Simulation summary

[hybrid DFT (HSE06)] Bi₂(SeO₃)₂(SeO₄) (C2/c): calculated minimum direct band gap = 5.20 eV, ρ = 5.78 g/cc, formation energy with respect to competing phases = -22 meV atom⁻¹
[r²SCAN+rVV10] Zr₂PS₂ (R3̄m): ΔEf = -1.68 eV/atom